DFT results

crystal & space group & system & lab value & theory & formation energy from the elements [eV/atom] \\
\hline
copper(II) chromate (CuCrO4) & Cmcm, No. 63 & - & - & DFT (r2SCAN) & -1.4 \\
NaAcS2 & R-3m & - & - & hybrid DFT (HSE06) & -2.0 \\
Th2Mn12P7 & P-6, No. 174 & - & - & DFT (r2SCAN) & -0.7 \\
TcRh4Ga5 & C2/m & - & - & DFT (r2SCAN) & -0.6 \\
NaCuTe & P4/nmm, No. 129 & - & - & r²SCAN+rVV10 & -0.6 \\
lithium borohydride (LiBH4) & I-42m, No. 121 & - & LiBH4 (Pnma): formation enthalpy = -184.72 kJ/mol (298 K) & DFT (r2SCAN) & -0.3 \\
WO2(TeO3) & P-1, No. 2 & - & - & r²SCAN+D4 & -1.8 \\
NbVB4 & Immm & no spin & - & DFT (r2SCAN) & -0.7 \\
La3NiGe5 & R32, No. 155 & - & - & DFT (r2SCAN) & -0.8 \\
MnFeSi & Pnma, No. 62 & - & - & DFT (r2SCAN) & -0.4 \\
Mn3FeO7(OH) & Cm & - & - & DFT (r2SCAN) & -1.8 \\
PrRu2B2 & Fddd, No. 70 & - & - & DFT-PBE & -0.5 \\
K2Ba2W3O12 & P1, No. 1 & - & - & DFT (r2SCAN) & -2.6 \\
Cs5(N3)Se2 & I4/mcm, No. 140 & - & - & DFT (r2SCAN) & -0.8 \\
CmTa4C5 & C2/m & - & - & DFT (r2SCAN) & -0.6 \\
FrTlLu2Se4 & P2/m & - & - & HSEsol & -1.7 \\
Ti2MoAl & Fm-3m & - & - & DFT (r2SCAN) & -0.4 \\
Cs3SrTlSn3 & C2/m, No. 12 & - & - & DFT (r2SCAN) & -0.4 \\
InRhI6 & R-3 & - & - & r²SCAN+rVV10 & -0.4 \\
RbCu2TaSe4 & Ama2, No. 40 & - & - & DFT-PBE & -0.8 \\
Li3Ni3OF7 & R3m, No. 160 & - & - & r²SCAN+U & -2.5 \\
zirconium phosphite (Zr(HPO3)2) & P-3m1, No. 164 & - & - & r²SCAN+rVV10 & -2.3 \\
BaSbCl & Pnma, No. 62 & - & - & HSEsol & -1.9 \\
ScAuSi & P-6m2, No. 187 & - & - & DFT-PBE & -0.8 \\
PbB2S4 & Cc, No. 9 & - & - & DFT-PBE & -0.5 \\
CsCa2Cl5 & I4/mcm, No. 140 & - & - & r²SCAN+rVV10 & -2.7 \\
Ti3SbH2 & P4_2/mmc, No. 131 & - & - & DFT (r2SCAN) & -0.5 \\
Pb6MgGe7O21 & R-3, No. 148 & - & - & r²SCAN+rVV10 & -1.8 \\
Zr3Co & Cmcm, No. 63 & - & - & DFT (r2SCAN) & -0.1 \\
HfFe6Ga6 & Immm & - & - & DFT (r2SCAN) & -0.2 \\
SrAc2Sc2O7 & I4mm & - & - & DFT (r2SCAN) & -3.6 \\
BaZrB2O6 & C2, No. 5 & - & - & DFT (r2SCAN) & -3.1 \\